{"formula": "C-type (bixbyite) In2O3(111) without adsorbates", "case": "surface In atom (bonded to 5 O, and to Cl of the adsorbate; 1.3 Å below the adsorbate-free surface's top heavy atom) beside intact adsorbed MoO2Cl2, adsorbed at an areal density of 0.56/nm²", "xc": "r²SCAN ΔSCF on r²SCAN+rVV10 geometries", "remark": "its lab check passed, but had no case like this; at best metastable, as a reacted form is lower", "In 3d5/2 binding energy shift relative to the substrate peak [eV]": 0.53, "initial-state contribution to the In 3d5/2 core-level shift relative to the substrate peak [eV]": 0.50, "core-hole screening contribution to the In 3d5/2 BE shift relative to the substrate signal [eV]": 0.03}